{"compound": "Ca3SiO", "space_group": "Imma", "system": "+2% (001) biaxial strain, out-of-plane dimension fixed", "method": "PET-MAD-S 1.6 (machine-learned potential)", "lowest zone-centre optic mode frequency (negative when imaginary) [cm^-1]": -34.80}
{"compound": "germanium", "space_group": "Cmcm", "method": "MS-PBEl", "computed bandgap energy [eV]": 0.0}
{"compound": "MgSiSb2", "space_group": "Pna2_1", "method": "PBEsol", "remark": "without LO-TO splitting", "ω_max(Γ) [cm^-1]": 344}
{"compound": "Cu2InGaSe2Te2", "space_group": "C2", "system": "+1.5% biaxial strain in the (001) plane", "method": "PBEsol", "lowest zone-centre optic mode frequency (negative when imaginary) [cm^-1]": 54.82}